Calculated properties

* pristine Ru(0001), Cl atom (bonded to 3 Ru of the surface) of reacted Si(nPr)Cl3 (split into C3H7Cl2Si (on Ru) and Cl (on Ru)), adsorbate coverage of 0.99 per nm²: RPBE ΔSCF on r2SCAN+rVV10 geometries (remark: not checked against measurements; other products may be lower) core-level Cl 2p3/2 binding-energy shift (relative to Cl bonded to Si in gaseous Si(nPr)Cl3, after adding the adsorbate-free surface's work function) -2.21 eV